Simulation summary

At the r2SCAN meta-GGA level, a boron substitutional on oxygen in monoclinic ZrO2 (at the 4e position, surrounded by 3 zirconium and 1 oxygen atoms averaging 2.21 Å away) shows a d_min(B–Zr), q = -3 of 2.16 angstrom and a displacement of B from the lattice site in charge state -3 of 0.98 angstrom.